| compound | system | theory | remark | result |
|---|---|---|---|---|
| α-cristobalite SiO₂(101) surface with 4.9 single silanol groups per nm² | C atom (in C7H19HfN2O; bonded to 3 H and C; one of 2 alike) of the adsorbed product of the step O-Hf(NEtMe)3* + MeOH → O-Hf(NEtMe)2(OMe)* + HNEtMe (earlier: Hf(NEtMe)4 binds at O-H and loses NEtMe as HNEtMe), surface concentration Γ = 0.61 nm⁻² | r²SCAN on r²SCAN+rVV10 geometries | the product may have lower forms | Bader atomic charge q(C) in the electronic ground state 0.12 e; atoms-in-molecules (AIM) charge on C with the core vacancy present and its charge counted -1.07 e; change in adsorbate Bader electron population from the ground state to the core-hole state (overestimates electron transfer) 0.05; spread of initial-state C 1s binding-energy shifts over like sites (maximum minus minimum) 0.25 eV |
| bare Ru(0001) | C atom (in C6H18HfN3; bonded to 3 H and N; C-N 1.44 Å) of the adsorbed product of the step Hf(NMe2)4 → Hf(NMe2)3* + NMe2*, coverage 0.99 per nm² | r²SCAN on r²SCAN+rVV10 geometries | the product may have lower forms; the hole is probably overscreened in this small cell; a charge-transfer final state, so the main line may lie higher | atoms-in-molecules (AIM) charge on C with the core vacancy present and its charge counted -0.76 e; change in adsorbate Bader electron population from the ground state to the core-hole state (overestimates electron transfer) 0.65 |